orthorhombic K₂NaAuTe₂ (space group No. 72) / PBE / shear modulus 5.9 GPa / Young's modulus 15 GPa